Calculated properties

Ga₂O₃ in the amorphous phase, O atom (bonded to 3 Ga at 1.82 to 1.91 Å), defect-free, melt-quenched sample 6 by LAK on r2SCAN geometries (remark: such values missed their lab check; a learned potential made the glass) => ¹⁷O NMR quadrupolar coupling parameter C_Q 5.04 MHz
surface dissociation step SiICH₃* + * → SiCH₃* + I* on Si/Ti-terminated Ti₅Si₃(0001) by harmonic transition-state theory on rev-vdW-DF2 (remark: this method missed its lab check on barriers; the program warned about an electronic state; the saddle is mainly another motion than the bond's breaking) => decadic logarithm of the forward rate coefficient in s⁻¹ at 200 °C 5.1, decadic logarithm of the forward rate coefficient in s⁻¹ at 300 °C 6.5, decadic logarithm of the forward rate coefficient in s⁻¹ at 400 °C 7.4, log10 of the reverse reaction rate per site in s⁻¹ at unit coverages and 300 °C -3.2
OH-terminated amorphous InGaZnO₄ (6.9 OH nm⁻²), band of the bend of OH bonded to two Zn (mixed with the twist of SiH2 bonded to two O; the higher in wavenumber of 2 such; one mode per cell) at the reacting site after the step O-H* + O-SiH2(NEt2)* → (O)2SiH2* + HNEt2 (earlier: SiH2(NEt2)2 binds at O-H and loses NEt2 as HNEt2), 1.2 nm² supercell by r2SCAN+rVV10 (remark: not checked against measurements; one small patch, and a learned potential made the glass; the product may have lower forms) => infrared intensity per cell for polarization perpendicular to the surface 6.0 km/mol
monoclinic zirconia (P2₁/c), C_O–La_Zr, charge 0, at a 4-fold site of O, C1 symmetry, local vibrational mode: the 2nd highest of 2, an asymmetric Zr-C-Zr stretch by r²SCAN (remark: may lie within the host's longitudinal optical band) => fraction of the mode's kinetic energy localized on the defect's C atom 0.71, kinetic energy fraction of the mode localized on an O atom near the defect 0.07, fractional contribution to the mode kinetic energy from a Zr neighbour 2.14 Å away from the C of the defect 0.02